DFT results

CaZnGa₂Al (space group I4̄m2), +3% biaxial strain in the (001) plane | HSE06 (remark: without LO-TO splitting) | ω_max(Γ): 260 cm^-1
Ti₂ZnAl₃ (space group R3̄m) | r2SCAN (remark: doubtful: a missing or small moment may come from starting with too little spin, or none; without LO-TO splitting) | ω_max(Γ): 545 cm^-1